## ordered Sb2S1.5Se1.5 (space group P2/m, no. 10), two-dimensional crystal, 3 layers thick
LDA results
ionization potential (IP): 5.3 eV

## w-BN (space group P63mc), (10-10) surface, 11.0 Å film
WC results
ionization potential (IP): 6.5 eV

## Ga4P2AsSb (space group R3m), (11-20) surface, 4.0 Å film
PBEsol results
ionization potential (IP): 5.3 eV

## (001)-oriented Sc2AlN3 surface (space group Immm, no. 71), 9.2 Å thin film
revPBE results
ionization potential (IP): 2.8 eV

## GaAl2P3 (space group I-4m2), (100) surface, 7.7 Å film
r2SCAN results
ionization potential (IP): 5.9 eV

## (100)-oriented ZnCd2S3 surface (space group C2, no. 5), 12.0 Å thin film
r2SCAN+D4 results
ionization potential (IP): 6.3 eV

## Si2GeSn (space group Pmma), (100) surface, 8.0 Å film, hydrogen-capped
LDA results
ionization potential (IP): 4.5 eV

## (100)-oriented perovskite calcium manganate surface (space group Pnma, no. 62), 10.6 Å thin film
PBEsol results
remark: not the ground state
ionization potential (IP): 5.5 eV

## (110)-oriented rock-salt rubidium bromide surface, 14.5 Å thin film
PBE+D3 results
ionization potential (IP): 5.5 eV

## (11-20)-oriented SnPbSTe surface (space group R3m, no. 160), 8.6 Å thin film
SCAN results
ionization potential (IP): 4.6 eV

## (100)-oriented SnGeSi surface (space group C2/m, no. 12), 18.6 Å film with H-terminated surfaces
r2SCAN results
ionization potential (IP): 4.5 eV

## zinc-blende AlAs (space group F-43m), (110) surface, 10.1 Å film
r2SCAN results
ionization potential (IP): 5.6 eV
lab value: AlAs (F-43m): ionisation energy 6 eV

## (100)-oriented ordered Ga0.2Al0.8As surface (space group Imm2, no. 44), 8.1 Å thin film
HSE06@PBE results
ionization potential (IP): 5.7 eV

## (001)-oriented rock-salt scandium mononitride surface, 4.5 Å thin film
r2SCAN+D3(BJ) results
ionization potential (IP): 3.4 eV

## (11-20)-oriented hexagonal antiperovskite Ba3NSb surface, 11.4 Å thin film
PBE results
ionization potential (IP): 2.3 eV

## GeSb2SeTe3 (space group R3m, no. 160), two-dimensional crystal, 1 layer thick
rev-vdW-DF2 results
remark: doubtful
ionization potential (IP): 4.7 eV

## ZnZrO3 (zinc zirconate) (space group R3c, no. 161), (11-20) face, 10.6 Å thin film
LDA results
ionization potential (IP): 6.9 eV

## YSc4N5 (space group C2/m), (100) surface, 18.8 Å film
rev-vdW-DF2 results
ionization potential (IP): 4.1 eV

## InGaPAs (space group Pm), (010) surface, 18.3 Å film
HSE06@PBE results
ionization potential (IP): 5.4 eV

## AlGaO3, thin film exposing the (100) face, ca. 12 Å thick, in the ordered crystal's own setting
r2SCAN+D3(BJ) results
ionization potential (IP): 7.1 eV

## Ag2InAlSe4 (space group I-4), (100) surface, 9.0 Å film
HSE06@PBE results
ionization potential (IP): 6.4 eV

## gamma-indium(III) sulfide, two-dimensional crystal, 1 layer thick
PBE+D3 results
ionization potential (IP): 6.9 eV

## (100)-oriented Al2GaAs3 surface (space group Imm2, no. 44), 4.1 Å thin film
LDA results
ionization potential (IP): 5.6 eV

## (0001)-oriented Na3As-type rubidium arsenide surface (space group P6_3/mmc, no. 194), 5.4 Å thin film
LDA results
ionization potential (IP): 2.2 eV

## InSbTe2Se, two-dimensional crystal
HSE06 results
remark: doubtful: the step to a band edge, which was taken from another method's bands, may not hold here
ionization potential (IP): 5.5 eV

## tolbachite (cupric chloride), two-dimensional crystal, 4 layers thick
r2SCAN+D3(BJ) results
ionization potential (IP): 7.1 eV

## α-hafnium nitride chloride, two-dimensional crystal, 2 layers thick
r2SCAN+rVV10 results
ionization potential (IP): 6.4 eV

## SnTiHf4S12 (space group P-1, no. 2), two-dimensional crystal, 2 layers thick
HSE06 results
ionization potential (IP): 7.0 eV

## Bi2Mg2Ca, thin film exposing the (11-20) face, ca. 10 Å thick
PBE results
ionization potential (IP): 4.1 eV

## (100)-oriented ordered In0.75Ga0.25Te surface (space group I-42m, no. 121), 12.3 Å thin film
r2SCAN results
ionization potential (IP): 4.7 eV

## (010)-oriented columbite titania surface, 8.4 Å thin film
HSE06 results
ionization potential (IP): 8.1 eV
lab value: TiO2 (anatase, I41/amd): ionisation energy 7.3 eV (valence band maximum relative to vacuum)

## Si2GeN4 (space group P21/m), (010) surface, 5.9 Å film
PBEsol results
ionization potential (IP): 6.2 eV